Computed values

r²SCAN predicts that Sn2TeS2Se [Cm] (remark: doubtful: it includes the strain energy of another functional's geometry) has an energy of mixing from Sn2S3Se and Sn2Te3Se in the Cm structure of 16.42 meV/atom.